Within HSE06 hybrid DFT, a missing Si atom near the interface of SiO₂ with Si(001) (model 3) (4.8 Å into the Si from interface 2, at a site bonded to 4 Si) (remark: one site in one model; a nearby site is lower; a lower state of another sort isn't counted; not converged with the cell's size; this method missed its lab check) is found to have an E_t − E_v (+1/0), Si of 0.02 eV, an E_c − E(+1/0), Si of 1.10 eV, an E(+1/0) − E_V, with E_V of amorphous SiO₂ of 4.18 eV and a (+1/0) charge transition level below the CBM of amorphous SiO₂ of 3.29 eV.